We ran r²SCAN on wurtzite gallium arsenide [P63mc] and found that its formation energy is -0.4 eV/atom. When GaAs (F-43m) is measured, the formation enthalpy is -71 kJ/mol (298 K).

When a Hf-for-Nb substitution (HfNb) in C14 Laves phase NbFe2 [P63/mmc] (Hf doping level: 25%) is calculated with GGA-PBEsol (remark: doubtful), the lattice constant a is 4.718 angstrom, the unit cell dimension c is 7.790 angstrom, the average distance from the dopant site to its 16 nearest neighbors is 2.814 angstrom and the change in average atomic volume is 1.521 %.

When a neutral Y-on-Nb antisite in YNbMo4 [F-43m] (24-atom cell) is calculated with GGA-PBEsol, the density of states within about 0.4 eV of the Fermi energy is 0.722 states/eV per atom.

We ran GGA-PBEsol on intermetallic Hf4Sn3 [P6/mmm] and found that its atomic volume is 21 Å³/atom.

When intermetallic Rh2Co3CuNi2 [Fmm2] is calculated with GGA-PBEsol (remark: doubtful: it includes the strain energy of another functional's geometry), the formation energy referenced to the Pmm2 phases of RhCo2Ni and RhCu2Ni is 48.28 meV atom⁻¹.

We ran PET-OMat-S (machine-learned potential) on cobalt nickel phosphide (CoNiP2) [Pmma] and found that its formation energy is -0.5 eV/atom.

We ran r²SCAN on a neutral Na vacancy in Na3OCl [Pm-3m] (35-atom cell, from the pure elements) and found that its E_form is 2.8 eV.

We ran HSE03 on In4AlGaP4As2 [P2] and found that its computed widest DOS gap near the Fermi level EF is 1.373 eV and its computed HOMO-LUMO gap is 1.373 eV.

We ran GGA-PBEsol on neutral interstitial Ge (Ge_i) in SnGe2O6 [C2] (36 atoms per supercell, pure elements as reference) and found that its E_form is 1.2 eV.

We ran GGA-PBE on Li3PSe4 (lithium tetraselenophosphate) [I-42m] and found that its reciprocal of the direction-averaged inverse hole effective mass is 1.052 mₑ, its modulus of rigidity (Hill average) is 10.06 GPa, its aggregate Young's modulus Y (VRH) is 26.92 GPa, its elastic stiffness coefficient c11 is 40.24 GPa and its elastic stiffness coefficient c12 is 20.74 GPa.

We ran HSE06 on an isolated sheet of TaS2 (tantalum disulfide) (remark: doubtful: this k-mesh is coarse for a metal) and found that its work function Φ is 6.0 eV.

When ordered Cd0.5Hg0.5S(100) surface [Pca21] (slab thickness = 10.8 Å) is calculated with LDA (remark: doubtful: it includes the strain energy of another functional's geometry), the γ_surf is 0.5 J/m2.

We ran LDA on ordered Rb0.5K0.5Ba3 [P-6m2] and found that its density of states within about 0.4 eV of the Fermi energy is 1.549 states/eV per atom and its formation energy referenced to the P63/mmc phases of KBa3 and RbBa3 is 0.179 meV atom⁻¹.

When Cu6SbAsSe8 [Amm2] is calculated with r²SCAN, the density of states within about 0.4 eV of the Fermi energy is 0.336 states/eV per atom and the formation energy referenced to the I-42m phases of Cu3SbSe4 and Cu3AsSe4 is 2.458 meV atom⁻¹.

We ran MACE-MPA-0 (machine-learned potential) on Li9Sb2As [Cmcm] and found that its bulk modulus is 33 GPa.

We ran PBE+D3(BJ) on an isolated sheet of tetragonal iron telluride [P4/nmm] (2-layer stack) and found that its cleaving energy is 0.6 J/m2.

When tantalum tungsten molybdenum phosphide (TaWMoP3) [Amm2] is calculated with r²SCAN, the formation energy is -0.7 eV/atom.

We ran SevenNet-0 (machine-learned potential) on intermetallic CuAl3(11-20) surface [R-3m] (slab thickness = 5.7 Å) and found that its γ_surf is 0.9 J/m2.

We ran PET-OMat-S (machine-learned potential) on zirconium molybdenum carbide (Zr3MoC4) [R-3m] and found that its elastic stiffness coefficient c44 is 180.4 GPa and its Poisson's ratio (Hill) is 0.222.

We ran GGA-PBE on the (100) surface of TaReSi4 [C2/m] (11.9 Å film) and found that its work function Φ is 5.1 eV.

We ran HSE06 on ordered Sc0.5Al0.5N(110) surface [P4/mmm] (slab thickness = 4.3 Å) and found that its EA is 2.1 eV.

When a neutral Si-site vacancy (VSi) (site 2 of 2) in NbSi2C3 [P3m1] (cell size N_atoms = 24) is calculated with GGA-PBE, the density of states within about 0.4 eV of the Fermi energy is 0.265 states/eV per atom.

When intermetallic WRh3(0001) surface [P63/mmc] (slab thickness = 6.6 Å) is calculated with PET-OMAD-S (machine-learned potential), the γ_surf is 2.5 J/m2.

We ran GGA-PBE on intermetallic La2AuZn [P4/mmm] (remark: without LO-TO splitting) and found that its ω_max(Γ) is 111 1/cm.